DFT results

[HSE06 ΔSCF on r²SCAN+rVV10 geometries] amorphous Si3N4 with 4.3 NH2 and 4.3 NH per nm², surface Si atom (bonded to 3 N, and to O of the adsorbate; 1.8 Å below the adsorbate-free surface's top heavy atom) beside reacted 2,2,6,6-tetramethyl-3,5-heptanedione (enol) (inserted into a surface Si-N bond), coverage 0.43 per nm² (remark: its lab check passed, but had no case like this; one small patch, and a learned potential made the glass; the surface is metastable, as it has a lower form; other products may be lower): Si 2p3/2 core ionization energy (relative to the vacuum level of the surface with no adsorbate, calibrated using one experimental peak) = 105.64 eV, silicon 2p3/2 core-electron binding energy shift (ΔCEBE) from the same level in the substrate = 0.37 eV
[PBEsol ΔSCF on r²SCAN+rVV10 geometries] bare NiSi(010), in the setting Pnma, whose b is the shortest axis, surface Si atom (bonded to 4 Ni and Si, and to N of the adsorbate; 0.1 Å above the adsorbate-free surface's top heavy atom; one of 3 alike) beside reacted Sn(NMe2)4 (split into C6H18N3Sn (on Ni and Si) and C2H6N (on Si)), coverage 0.44 per nm² (remark: its lab check passed, but had no case like this; the thin slab distorts; the surface is metastable, as it has a lower form; other products may be lower): Si 2p3/2 binding energy (referenced to the Fermi level, calibrated to one measured line) = 99.88 eV, silicon 2p3/2 core-electron binding energy shift (ΔCEBE) from the same level in the substrate = 0.12 eV
[r²SCAN ΔSCF on r²SCAN+rVV10 geometries] Si(111), with one CH3 on each top Si atom, surface Si atom (bonded to C and 2 Si, and to O of the adsorbate; 1.6 Å below the adsorbate-free surface's top heavy atom) beside reacted RuO4 (split into HORu (with H from the slab, on C) and 3 × O (on Si)), coverage 0.87 per nm² (remark: its lab check passed, but had no case like this; other products may be lower): Si 2p3/2 core ionization energy (relative to the vacuum level of the surface with no adsorbate, calibrated using one experimental peak) = 104.16 eV, silicon 2p3/2 core-electron binding energy shift (ΔCEBE) from the same level in the substrate = 1.11 eV, initial-state contribution to the Si 2p3/2 core-level shift relative to the substrate peak = 0.59 eV, ΔBE_final(Si 2p3/2) vs. substrate peak = 0.52 eV